Calculated properties

ordered Hf0.5Zr0.5O2 (space group Pc), Sc–Sr complex (ScHf–SrHf), polar orthorhombic phase, Hf and Zr in alternate (001) planes, charge 0, spin 1/2, about C1 symmetry, nucleus: Zr with 7 O at 2.01 to 2.29 Å, 4.04 Å from the atom with the most spin by HSE06 (remark: a lower, rearranged state exists; the isotropic part is numerically unsure by about 3 MHz; the isotropic part lacks core polarization) -> zirconium-91 principal hyperfine coupling (smallest in magnitude) -13.7 MHz, intermediate-magnitude principal value of the ⁹¹Zr hyperfine tensor -13.9 MHz, largest-magnitude principal value of the ⁹¹Zr hyperfine tensor -29.6 MHz
AlN, Y–Zr complex (YAl–ZrAl), charge -1, spin 1, about Cs symmetry, nucleus: Zr with 5 N at 2.10 to 2.79 Å, part of the defect and with the most spin by HSE06 (remark: hardly checked against measurements for such a metal; sensitive to the k-mesh; much of the isotropic part may be the PAW potential's error; the isotropic part is numerically unsure by about 3 MHz; the orbital term is left out, and may be large; the isotropic part lacks core polarization) -> zirconium-91 principal hyperfine coupling (smallest in magnitude) -7.67 MHz, intermediate-magnitude principal value of the ⁹¹Zr hyperfine tensor 13.7 MHz, largest-magnitude principal value of the ⁹¹Zr hyperfine tensor 13.8 MHz
HfO2 (space group Pca2_1), Si–Zr complex (SiHf–ZrHf), charge +1, spin 1/2, about C1 symmetry, nucleus: Zr with 7 O at 2.00 to 2.71 Å, part of the defect, 2.71 Å from the atom with the most spin by HSE06 (remark: the isotropic part is numerically unsure by about 3 MHz; the electron may be partly the host's own; the isotropic part lacks core polarization) -> zirconium-91 principal hyperfine coupling (smallest in magnitude) 1.48 MHz, intermediate-magnitude principal value of the ⁹¹Zr hyperfine tensor 2.78 MHz, largest-magnitude principal value of the ⁹¹Zr hyperfine tensor 2.83 MHz
monoclinic ZrO2 (space group P2_1/c), Ir-on-Zr substitution (IrZr), charge -2, spin 1/2, about C1 symmetry, nucleus: Zr with 7 O at 2.05 to 2.22 Å, 3.58 Å from the atom with the most spin by HSE06 (remark: hardly checked against measurements for such a metal; this charge is never the stable one; the isotropic part is numerically unsure by about 3 MHz; the isotropic part lacks core polarization) -> zirconium-91 principal hyperfine coupling (smallest in magnitude) -4.02 MHz, intermediate-magnitude principal value of the ⁹¹Zr hyperfine tensor -4.11 MHz, largest-magnitude principal value of the ⁹¹Zr hyperfine tensor -6.48 MHz
zircon (ZrSiO4), H interstitial (H_i), charge 0, spin 1/2, about C1 symmetry, nucleus: Zr with 8 O at 2.16 to 2.34 Å and 1 H at 2.53 Å, with the most spin by HSE06 (remark: hardly checked against measurements for such a metal; this charge is never the stable one; much of the isotropic part may be the PAW potential's error; the isotropic part is numerically unsure by about 3 MHz; the orbital term is left out, and may be large; the isotropic part lacks core polarization) -> zirconium-91 principal hyperfine coupling (smallest in magnitude) 128 MHz, intermediate-magnitude principal value of the ⁹¹Zr hyperfine tensor 139 MHz, largest-magnitude principal value of the ⁹¹Zr hyperfine tensor 214 MHz
α-Al2O3 (space group R-3c), La–Zr complex (LaAl–ZrAl), charge +2, spin 1/2, about C1 symmetry, nucleus: Zr with 6 O at 2.00 to 2.10 Å, part of the defect, 5.41 Å from the atom with the most spin by HSE06 (remark: the isotropic part is numerically unsure by about 3 MHz; the isotropic part lacks core polarization) -> zirconium-91 principal hyperfine coupling (smallest in magnitude) 0.08 MHz, intermediate-magnitude principal value of the ⁹¹Zr hyperfine tensor 0.21 MHz, largest-magnitude principal value of the ⁹¹Zr hyperfine tensor 0.26 MHz